Simulation summary

## interstitial H near the interface of amorphous Al2O3 on amorphous Si3N4, 0.5 Å into the amorphous Al2O3 from interface 2, bonded to 1 O at charge +1, bonded to 2 Al at charge -1
HISS results
remark: one site in one model; its depth differs with its charge; the same calculation in HSE06 missed its lab check
transition level above valence band of amorphous Si3N4 (+1/-1): 2.27 eV

## gaseous Zr(MeCp)2Me, name: methylbis(methylcyclopentadienyl)zirconium
G0W0@ωB97X-D3(BJ)//ωB97X-D3(BJ) results
remark: not checked against measurements
binding energy of occupied level 19 (counted from the highest, with levels of like energy grouped): 23.8 eV
binding energy of occupied level 20 (counted from the highest, with levels of like energy grouped): 26.7 eV
binding energy of occupied level 21 (counted from the highest, with levels of like energy grouped): 34.8 eV
binding energy of occupied level 22 (counted from the highest, with levels of like energy grouped): 35.3 eV

## β-Si3N4(0001) (Cl: 6.0 nm⁻², NH: 6.0 nm⁻²), etch step (*N)2(*NH)SiCl + HF(g) + NH3(g) → (*N)2SiClF + *NH2 + NH3(g) (HF breaking the Si-N back bond (to *NH), with NH3 as the proton's relay), 1.50 nm² slab model
RPBE//r2SCAN+rVV10 results
remark: not checked against measurements
co-adsorption energy of both molecules before reaction (negative if bound): -0.19 eV

## Si3N4 on polar GaN surfaces, Si atom (bonded to 4 N at 1.71 to 1.78 Å; 3.4 Å from the defect's centre; 3.2 Å into the amorphous Si3N4 from the interface at the N face (000-1) of GaN) at an N vacancy (charge +3; 4.0 Å into the amorphous Si3N4 from the interface at the N face (000-1) of GaN) in a stack
r2SCAN ΔSCF on HSE06 geometries results
remark: atoms' shifts narrowly missed their lab check; one small model of the interface; the frozen core made Si's shifts 12% too large in test molecules
core-level Si 2p binding-energy shift (relative to the same atom without the defect): 1.68 eV

## w-ZnO with 4.17% Ce and 4.17% compensating vacancies on the cation sublattice, fully relaxed, single Zn44Ce2O48 SQS
DFT (LDA) results
remark: not checked against measurements
lattice constant a: 3.179 Å
lattice constant c: 5.183 Å

## baddeleyite-type hafnia, (F_O + Ca_Hf) complex, charge 0, spin 1/2, on the O site with 3 Hf at a mean 2.08 Å, about C1 symmetry, nucleus: Ca with 1 F at 2.23 Å and 6 O at 2.25 to 2.38 Å, part of the defect, 2.35 Å from the atom with the most spin
DD-PBE0 on HSE06 geometries results
remark: this charge is never the stable one; the isotropic part lacks core polarization
isotropic ⁴³Ca hyperfine coupling a: -10.6 MHz
axial ⁴³Ca hyperfine coupling b (A∥ = a + 2b): -2.57 MHz

## rhombohedral LAO (R-3c), (Si_Al + Mg_Al) complex, charge 0, C1 symmetry, local vibrational mode: the only one, mostly of atoms other than the defect's Si
DFT (r2SCAN) results
remark: its lab check passed, but had no case like this; may lie within the host's longitudinal optical band
harmonic wavenumber: 783 cm-1
harmonic wavenumber (³⁰Si in place of ²⁸Si at the defect's Si): 781 cm-1
harmonic wavenumber (¹⁸O in place of ¹⁶O at an O 1.75 Å from the defect's Si): 776 cm-1

## Ga-Zn-O in the amorphous phase (Ga:Zn at. ratio 2:1), Ga atom (bonded to 4 O; 3.43 Å from the defect) at an O vacancy (charge 0; the missing O was bonded to 3 Ga; nearest metals Ga at 1.4 Å, Ga at 1.5 Å, Ga at 2.8 Å, Ga at 3.4 Å and Ga at 3.6 Å)
HSE06 on r2SCAN geometries results
remark: such values missed their lab check; a learned potential made the glass; includes a lasting rearrangement of the glass
quadrupole coupling C_Q of ⁷¹Ga: -21.3 MHz

## H-Ge(111) surface with each top Ge atom singly terminated, etch step (*Ge)Si(OH)3 + HF(g) → *GeH + SiF(OH)3(g) (HF breaking the last Si-Ge back bond), 1.25 nm² slab model
HSE06-D3(BJ)//r2SCAN+rVV10 results
remark: r2SCAN+rVV10 missed its lab check on barriers
activation barrier (from the adsorbed state): 1.70 eV
transition-state energy (relative to the separated reactants): 1.21 eV
reverse barrier (from the adsorbed products): 2.41 eV

## non-crystalline In–Ga–Zn oxide with [In]:[Ga]:[Zn] = 2:3:1, 36 Ga atoms, quenched, defect-free, sample ID 3
DFT (r2SCAN) results
remark: such values missed their lab check; a learned potential made the glass
mean size of the quadrupole coupling C_Q of ⁷¹Ga (over all): 15.0 MHz
mean size of the quadrupole coupling C_Q of ⁷¹Ga (over the 22 bonded to 4 O): 16.1 MHz
mean size of the quadrupole coupling C_Q of ⁷¹Ga (over the 14 bonded to 5 O): 13.1 MHz

## β-gallium(III) oxide, (Ga_i + Ca_Ga) complex, charge +2, on the Ga site with 4 O at 1.84 to 1.87 Å and the Ga site with 6 O at 1.94 to 2.07 Å, atom: O with 4 Ga at 1.88 to 2.22 Å and 1 Ca at 2.59 Å, 1.8 Å from the defect
DFT (r2SCAN) results
Bader charge of O (ground state): -1.32 e
change in the Bader charge of O (from the perfect crystal): -0.01 e

## substitutional O on the N site at the Σ5 (310)/[001] STGB of rock-salt TiN, A = 0.57 nm² per solute
DFT (r2SCAN) results
remark: not checked against measurements
segregation energy from a substitutional site in bulk TiN (negative if bound) (most stable site): -0.63 eV

## cubic diamond (carbon), C_i, N↑ − N↓ equivalent to 1 μB at q = +1 and 0 μB at q = 0
DD-r2SCAN results
remark: a lower electronic state was found; the spin is unsure; may be a broken-symmetry spin state; such values missed their lab check
emission width at 0 K (electron capture at charge +1): 0.25 eV
emission width at 0 K (hole capture at charge 0): 0.35 eV

## CoSi2, (597) surface, fluorite structure, unreconstructed, terrace ending in a whole Si-Co-Si layer, vicinal to (111), third lowest-energy edge termination in PBEsol at midway chemical potentials, whose least coordinated atom is Co with 4 neighbours, with 1 fewer Si atom per period than the crystal and its terraces would have
RPBE on rescaled PBEsol geometries results
remark: not checked against measurements
surface energy (chemical potentials midway between the pure elements' limits): 1.61 J/m2

## metal–ferroelectric–metal stack (P4mm PbTiO3 (001) film, NiAl (001) electrodes with Ni termination, short-circuited), 16 cation planes, lower termination TiO2, upper termination PbO, CsCl-structured NiAl electrodes epitaxially strained to the film, no intermixing, single domain, P away from the lower interface, planes counted from the lower interface, from which P points away
r2SCAN+rVV10 results
remark: not checked against measurements
mean cation Bader charge in cation plane 7: 2.29 e
mean cation Bader charge in cation plane 8: 1.43 e
mean cation Bader charge in cation plane 9: 2.29 e
mean cation Bader charge in cation plane 10: 1.43 e
mean cation Bader charge in cation plane 11: 2.29 e
mean cation Bader charge in cation plane 12: 1.43 e

## MgZnO2 (Pmc21) with Al on 12.5% of the Zn sites (2.6×10²¹ cm⁻³), ordered alloy, periodic array of neutral dopants, at the undoped r2SCAN lattice, no spin-orbit coupling
TASK on r2SCAN geometries results
remark: not checked against measurements
band velocity relative to the undoped band's (corrected for the array's band folding, at the Fermi surface): 0.99
spectral weight kept by the unfolded band (at the Fermi surface): 97 %
share of the band on Al (at the Fermi surface): 1.3 %
share of the band on the replaced atom before doping (at the Fermi surface): 4.3 %